Computed values

compound & symmetry & system & theory & result \\
\hline
ZnPVO5 & C2/c & neutral P vacancy, 32-atom cell, from the pure elements & r2SCAN & formation enthalpy 4.94 eV \\
Ca2Au3Sn2 & C2/m & neutral Sn vacancy (13-fold site), 42-atom cell, from the pure elements & PET-OMAD-S (machine-learned potential) & formation enthalpy 1.54 eV \\
diiron carbide(010) surface & Pbcm & t$_{film}$ = 9.7 Å & PBEsol & work function Φ 4.97 eV \\
B$_{5}$P$_{2}$AsSb$_{2}$ & C2 & - & r2SCAN & cell volume per atom 14.4 Å3/atom \\